Computed values

formula; symmetry; system; functional; remark; result
MnGe; P6/mmm; (10-10) surface, 15.9 Å film; MACE-MPA-0 (machine-learned potential); -; surface energy 1.17 J m-2
IrNi3; P4/mmm; (110) surface, 11.0 Å film; PET-OMat-S (machine-learned potential); -; surface energy 2.41 J m-2
Mg8PSe7; Cm; far pair; DFT-HSE06; -; shortest P···P pair distance d_min 5.819 Å
Ag5Al; -; thin film exposing the (10-10) face, about 9 Å thick ({11-20} on the underlying hexagonal axes), with Li for the outermost Ag; DFT-HSE06; doubtful; D(E) averaged from about 0.2 eV below to about 0.2 eV above EF 0.247 states/eV per atom